At the r2SCAN level, cubic Zr4MnRuO (#216) shows a maximum magnetic moment on an individual atom of 3.28 μ_B, a Js of 0.00 T, a spin polarization ratio at the Fermi energy (absolute value) of 0.00 % and an energy by which FM order is favored over the best competing order of -65 meV per magnetic atom.
At the r2SCAN level, trigonal InGe (#164) shows a computed bandgap energy of 0.00 eV.
According to r2SCAN+U, monoclinic Cu4VO4 (#14) has a density of 5.94 g/cm^3 and an E_compound − E_competing phases of 31 meV atom⁻¹.
According to PBEsol, NiPd2Au (P4/mmm) has a bulk modulus K of 198 GPa.
According to r2SCAN+rVV10, trigonal AuIn2Bi (#164) has a bulk modulus K of 53 GPa.
According to r2SCAN+rVV10, LaMgAsS4 (C2) has a net magnetic moment μ of 0.00 μB per atom.
At the r2SCAN+U+rVV10 level, tetragonal Ba2Pb2NiFe2O8 (#139) shows a density of 7.13 g/cm^3, an E_compound − E_competing phases of 86 meV atom⁻¹ and an electronic density of states at the Fermi level N(EF) of 0.15 per eV per atom.
At the derived from DFT (r2SCAN) level, triclinic Ba2V3(PF6)F18 (#1) shows a starting DFT (r2SCAN) gap for G0W0 of 3.29 eV.
At the r2SCAN+rVV10 level, HgReCl6 (P-31c) shows a volume per atom of 25.9 Å³ per atom.
According to r2SCAN+rVV10, orthorhombic HfO(NO3)2 (#62) has a volume per atom of 12.5 Å³ per atom.
According to r2SCAN+U, rutile MoO2 (P42/mnm) has a net magnetic moment μ of 0.67 μB per atom.
At the r2SCAN level, monoclinic InTa3N6 (#12) shows a density of 9.09 g/cm^3, an E_compound − E_competing phases of 61 meV atom⁻¹ and an atomisation energy per atom of 6.48 eV per atom.
According to r2SCAN+rVV10, monoclinic Zn4PF5 (#3) (spin-paired calculation) has a volume per atom of 13.0 Å³ per atom.
At the HSE06 level, triclinic MgSO3·5H2O (#2) shows a computed bandgap energy of 6.55 eV.
At the r2SCAN+rVV10 level, orthorhombic TiGe2N4 (#62) shows a density of 4.89 g/cm^3, an E_compound − E_competing phases of 58 meV atom⁻¹ and an atomisation energy per atom of 5.29 eV per atom.
At the HSE06 level, monoclinic Ca3IrO6 (#14) shows a computed bandgap energy of 1.85 eV.